Computed values

[HISS] V_O with added N near the a-SiO₂/a-InGaZnO₄ interface, within non-crystalline InGaZnO₄, 6.3 Å from interface no. 2 (remark: one site in one model; not checked against measurements): binding energy (positive if bound) relative to a free N atom (charge 0 before and after) = 3.90 eV